Calculated properties

WC run on PdNiSb [#216] finished: calculated band-gap energy = 0.0 eV
TASK run on ordered MgSe0.5Te0.5 (11-20) [#166], film thickness 6.0 Å finished: calculated band-gap energy = 1.8 eV
PBEsol run on HfSeH2 [R-3m] finished: calculated band-gap energy = 0.5 eV
v2-sregTM run on RuIrCu, (101) slab, thickness ≈ 10 Å, Ag substituted for the outermost Cu finished: calculated band-gap energy = 0.0 eV
PBEsol run on Pb3SeTe2 (010) [#15], film thickness 20.2 Å finished: calculated band-gap energy = 0.4 eV
LDA run on Au2AgSn4 (10-11) [#166], film thickness 3.9 Å finished: calculated band-gap energy = 0.0 eV
PBEsol run on Cd4Zn6Te3SSe6 [Pm] finished: calculated band-gap energy = 0.0 eV
HSE06 run on Zr2AgAl2 [#127] finished: calculated band-gap energy = 0.0 eV
PBEsol run on Ca4AuSnN2 (110) [#38], film thickness 7.1 Å finished: calculated band-gap energy = 0.0 eV
HSE06 run on YMnFeGe2 (100) [#119], film thickness 3.9 Å finished: calculated band-gap energy = 0.0 eV
PBEsol run on La2CoMnO6 [R-3], (11-20) surface, 8.2 Å film finished: calculated band-gap energy = 0.0 eV
HSE06 run on ScZr5Rh6 (010) [#65], film thickness 20.7 Å finished: calculated band-gap energy = 0.0 eV
HSE06 run on Ni2Zn2Ge, (10-10) slab, ≈14-Å-thick layer with the outermost Ni substituted by Pd, indices in the ordered crystal's lattice basis finished: calculated band-gap energy = 0.0 eV
PBEsol run on germanium ditelluride (110) [#122], film thickness 20.5 Å (remark: doubtful: the gap is so narrow that the bands may be crossed or inverted) finished: calculated band-gap energy = 0.1 eV [lab value: GeTe2 (phase not stated): optical gap = 0.84 eV (film, annealed at 60 °C, partly crystallised, Tauc plot)]
HSEsol run on Ni4Si (110) [#87], film thickness 3.8 Å finished: calculated band-gap energy = 0.0 eV
HSE06 run on PdIn2 [#140] finished: calculated band-gap energy = 0.0 eV
LDA run on Y2Ga2Se [#12] finished: calculated band-gap energy = 0.0 eV
r2SCAN run on HfIr2Ga [#69] finished: calculated band-gap energy = 0.0 eV
LDA run on NiAl4 [I4/mmm] finished: calculated band-gap energy = 0.0 eV
r2SCAN run on V2TiO5 [Cmcm] finished: calculated band-gap energy = 0.2 eV
HSE06 run on Cs2GeCl5I [#107] finished: calculated band-gap energy = 2.5 eV
TASK run on L12 zirconium trialuminide (111) [#221], film thickness 11.8 Å finished: calculated band-gap energy = 0.0 eV [lab value: bulk ZrAl3 (tetragonal, I4/mmm): band gap = 0 eV (a metal, no gap)]
r2SCAN run on Li2H6PtO6 [#147], free-standing 2D crystal, 1 ML finished: calculated band-gap energy = 3.6 eV
r2SCAN run on Pd3AuBi2Sb6 (0001) [#148], film thickness 7.4 Å finished: calculated band-gap energy = 0.0 eV
r2SCAN run on Mn3ReAu4Ga8 [#42] finished: calculated band-gap energy = 0.0 eV
HISS run on MgAc2O4 [I4/mmm], (100) surface, 9.8 Å film finished: calculated band-gap energy = 3.6 eV
PBEsol run on Ti6ZnTe2 (10-10) [#189], film thickness 6.1 Å finished: calculated band-gap energy = 0.0 eV
HSE06 run on Cu2HgGeS4 [#42] finished: calculated band-gap energy = 1.2 eV [lab value: Cu2HgGeS4 (high-temperature orthorhombic, Pmn21): band gap = 1.6 eV]
PBEsol run on CdHg3ZnSe5 [#44] finished: calculated band-gap energy = 0.0 eV
HSE06@PBE run on Ga6PAs5 [Cm], (010) surface, 11.9 Å film finished: calculated band-gap energy = 1.6 eV
PBEsol run on BaRuP (100) [#129], film thickness 8.1 Å finished: calculated band-gap energy = 0.0 eV
HISS+SOC run on barium oxide, (10-10) slab, thickness ≈ 8 Å, Ca substituted for the outermost Ba finished: calculated band-gap energy = 3.3 eV